- β-BaZn₂As₂: r2SCAN+rVV10 total magnetic moment per atom 0.00 Bohr magnetons per atom
- In₂Te in P3̄m1: DFT (r2SCAN) total magnetic moment per atom 0.00 Bohr magnetons per atom
- BaSr2O3 in P-3m1: DFT (r2SCAN) total magnetic moment per atom 0.00 Bohr magnetons per atom
- Zn₂Al₂S₅ in P2₁: r2SCAN+rVV10 total magnetic moment per atom 0.00 Bohr magnetons per atom
- Sr3Fe3TaSi2O14 in P321: r2SCAN+U (remark: the magnetic order is undecided) total magnetic moment per atom 0.22 Bohr magnetons per atom
- CsLuCdTe3 in Cmcm: DFT (r2SCAN) total magnetic moment per atom 0.00 Bohr magnetons per atom
- chalcopyrite AgGaSe₂ in I4̄2d: r2SCAN+rVV10 total magnetic moment per atom 0.00 Bohr magnetons per atom
- elpasolite Rb₂KScF₆: DFT (r2SCAN) total magnetic moment per atom 0.00 Bohr magnetons per atom
- BaLaSn in I4/mmm: DFT (r2SCAN) total magnetic moment per atom 0.00 Bohr magnetons per atom
- HoTa₇O₁₉ in P6̄c2: DFT (r2SCAN) (remark: 4f moments left out) total magnetic moment per atom 0.00 Bohr magnetons per atom
- BaSi₂O₂N₂ in Pbcn: DFT (r2SCAN) total magnetic moment per atom 0.00 Bohr magnetons per atom
- CuPS in Pbcn: DFT (r2SCAN) total magnetic moment per atom 0.00 Bohr magnetons per atom